First-principles data

Ge₃Si₅ in Cmm2 | DFT-PBEsol | lowest ω_opt(Γ) (< 0 if imaginary): 83.77 1/cm
YIn₂N₃ (yttrium indium nitride) in P-3m1 | PET-OMAD-S (machine-learned potential) | C44: 78.54 GPa | Poisson's ratio (Voigt–Reuss–Hill average): 0.270 | polycrystalline longitudinal sound velocity: 6.043 km s⁻¹ | transverse elastic wave velocity in the polycrystal: 3.394 km s⁻¹ | Debye temperature ΘD from the average sound velocity: 476.7 K